DFT results

NbAg4 intermetallic (space group I4/m), (001)-plane biaxial strain: -2%; DFT (PBEsol); electronic DOS in a window of about ±0.2 eV centered on the Fermi energy: 0.847 states/eV per atom; E(ε) − E(0): 5.209 meV/atom; ⟨σ_∥⟩ (tension positive): -3.051 GPa